DFT results

compound & symmetry & system & theory & remark & result \\
\hline
LaRhSi$_2$(001) surface & Cmcm, #63 & film thickness 8.4 Å & rev-vdW-DF2 & - & near-Fermi-level density of states (DOS, window half-width ≈ 0.2 eV) 0.591 states/eV per atom \\
AuSn$_4$Sb$_2$(100) surface & C2/m, #12 & film thickness 17.8 Å & DFT (PBEsol) & doubtful & near-Fermi-level density of states (DOS, window half-width ≈ 0.2 eV) 0.502 states/eV per atom \\
Ru2AgCu3 & Amm2 & (010) surface, 6.3 Å film & HISS & - & near-Fermi-level density of states (DOS, window half-width ≈ 0.2 eV) 0.291 states/eV per atom \\
Ti$_3$WRu$_2$(110) surface & P4/mmm, #123 & film thickness 4.3 Å & DFT (r2SCAN) & - & near-Fermi-level density of states (DOS, window half-width ≈ 0.2 eV) 0.977 states/eV per atom \\
TaRh3 & - & (0001) film, about 11 Å thick, with Cu for the outermost Rh & SOGGA & - & near-Fermi-level density of states (DOS, window half-width ≈ 0.2 eV) 0.543 states/eV per atom \\
NbRh(110) surface & Pmma, #51 & film thickness 6.5 Å & HSEsol & - & near-Fermi-level density of states (DOS, window half-width ≈ 0.2 eV) 0.664 states/eV per atom \\
LaIrSn(10$\bar{1}$0) surface & P$\bar{6}$2m, #189 & film thickness 19.3 Å & hybrid DFT (HSE06) & - & near-Fermi-level density of states (DOS, window half-width ≈ 0.2 eV) 0.606 states/eV per atom \\
PtPdTe$_3$S & P3m1, #156 & free-standing 2D crystal, 1L & OFR2 & doubtful: the average over energy may be far from the value at the Fermi level itself, and can even change the other way & near-Fermi-level density of states (DOS, window half-width ≈ 0.2 eV) 0.562 states/eV per atom \\
TiV$_5$ & Cmmm, #65 & - & optB88-vdW & - & near-Fermi-level density of states (DOS, window half-width ≈ 0.2 eV) 1.739 states/eV per atom \\
PtNi$_2$Ag$_3$O$_6$(010) surface & C2/m, #12 & film thickness 13.5 Å & DFT (PBEsol) & - & near-Fermi-level density of states (DOS, window half-width ≈ 0.2 eV) 0.382 states/eV per atom; spin polarization near the Fermi level 82.56 %; maximum atom-resolved spin moment 1.253 Bohr magnetons \\
HfZrC(11$\bar{2}$0) surface & P3m1, #156 & film thickness 8.2 Å & r2SCAN+SOC & - & near-Fermi-level density of states (DOS, window half-width ≈ 0.2 eV) 0.813 states/eV per atom \\
SrRhNiSb$_2$(100) surface & P4/nmm, #129 & film thickness 4.5 Å & DFT (PBEsol) & - & near-Fermi-level density of states (DOS, window half-width ≈ 0.2 eV) 0.846 states/eV per atom \\
Ni3Si & Pm-3m & (311) surface, 7.3 Å film & DFT (r2SCAN) & - & near-Fermi-level density of states (DOS, window half-width ≈ 0.2 eV) 0.891 states/eV per atom \\
TaSn2 & Fddd & (010) surface, 9.8 Å film & DFT (LDA) & - & near-Fermi-level density of states (DOS, window half-width ≈ 0.2 eV) 0.649 states/eV per atom \\
ordered Mn$_2$Ga$_{0.5}$Al$_{2.5}$(100) surface & C2/m, #12 & film thickness 5.9 Å & DFT (PBEsol) & - & near-Fermi-level density of states (DOS, window half-width ≈ 0.2 eV) 0.970 states/eV per atom; spin polarization near the Fermi level -25.23 %; maximum atom-resolved spin moment 3.031 Bohr magnetons \\
La3NTeSe & P21/m & (010) surface, 6.3 Å film & hybrid DFT (HSE06) & - & near-Fermi-level density of states (DOS, window half-width ≈ 0.2 eV) 0.624 states/eV per atom \\